DFT results

r²SCAN+rVV10 run on clean C54-TiSi₂(001), surface Ti atom (bonded to 8 Si, and to Cl of the adsorbate; 0.1 Å above the adsorbate-free surface's top heavy atom) beside reacted SiMe3Cl (split into C3H9Si (on Si and Ti) and Cl (on Ti)), θ = 0.64 nm⁻² (remark: the thin slab distorts; the surface is metastable, as it has a lower form; other products may be lower) finished: distance from Ti to its nearest bonded Si neighbour = 2.64 angstrom, max. Ti-Si bond distance = 2.94 angstrom, surface–adsorbate Ti–Cl bond length = 2.28 angstrom